Simulation summary

At the rev-vdW-DF2 level, the elementary step CH₃CH₂OH* → CH₃CH₂O* + H* on EtCp-covered Ru(0001) (1.9 EtCp nm⁻²) (cell cross-section 1.59 nm^2) (remark: this method missed its lab check on clean surfaces' barriers; it binds differently on the clean surface; the clean surface's cell may differ in width) shows a ΔETS relative to the clean surface (gas-phase reference for both) of 0.06 eV.